Computed values

At the r2SCAN+U level, rhombohedral CsMnVO₄ in R3̄m shows a mean atomic volume of 20.4 Å³ per atom.

At the r2SCAN+rVV10 level, tetragonal Li₃Mn₂AsTe₂ in P4/nmm shows a largest atomic magnetic moment of 4.11 Bohr magnetons, a Js of 0.00 T and a min(E_non-FM) − EFM of -369 meV per magnetic atom.